{"compound": "InGaZnO4 (amorphous, quench rate = 270 K/ps)", "system": "Zn atom (bonded to 4 O; to 5 O without the defect; 2.27 Å from the defect) at an O vacancy holding two H (charge +2; as one H on metal and a hydroxyl; the missing O was bonded to 1 In, 1 Ga and 2 Zn; nearest metals Ga at 1.8 Å, Zn at 2.1 Å, In at 2.3 Å, Zn at 2.5 Å and Zn at 3.3 Å)", "method": "HSE06 on r2SCAN geometries", "remark": "such values missed their lab check; a learned potential made the glass", "QCC C_Q for Zn-67 [MHz]": -25.0}